Calculated properties

DFT (LDA) predicts that a parallel bilayer of WSe2 in AbA AbA stacking (under a vertical pressure of 4 GPa, sites lettered from the bottom, anions in capitals) (remark: not checked against measurements) has a relative stacking enthalpy (AbA BcB set to zero) of 218.64 meV per unit cell and a d_int (distance between the layers' facing atomic planes) of 3.390 Å.
optB86b-vdW predicts that bilayer MoS2 (0° twist, halfway between AbA BcB and AbA CaC) (under 0.5 GPa of vertical compressive stress, atomic planes lettered upward, capitals mark anions) (remark: not checked against measurements; sensitive to the choice of valence shells) has a relative stacking enthalpy (AbA BcB set to zero) of 18.50 meV per unit cell and a d_int (distance between the layers' facing atomic planes) of 3.091 Å.
r²SCAN+rVV10 gives a parallel bilayer of WS2 with its upper layer shifted 1/6 of the cell's long diagonal from AbA AbA stacking (under a vertical pressure of 0.5 GPa, sites lettered from the bottom, anions in capitals, AbA BcB is at 1/3) (remark: not checked against measurements) a relative stacking enthalpy (AbA BcB set to zero) of 50.39 meV per unit cell, a d_int (distance between the layers' facing atomic planes) of 3.402 Å and an electrostatic potential difference (vacuum above minus vacuum below) of -10.3 mV.
r²SCAN+rVV10 gives a parallel bilayer of MoSe2 in AbA AbA stacking (under a vertical pressure of 2 GPa, sites lettered from the bottom, anions in capitals) (remark: not checked against measurements) a relative stacking enthalpy (AbA BcB set to zero) of 140.64 meV per unit cell and a d_int (distance between the layers' facing atomic planes) of 3.604 Å.
optB86b-vdW predicts that a parallel bilayer of H-MoTe2 midway between AbA BcB and AbA CaC stacking (under 1 GPa of vertical compressive stress, atomic planes lettered upward, capitals mark anions) (remark: not checked against measurements; sensitive to the choice of valence shells) has a relative stacking enthalpy (AbA BcB set to zero) of 31.95 meV per unit cell and a d_int (distance between the layers' facing atomic planes) of 3.447 Å.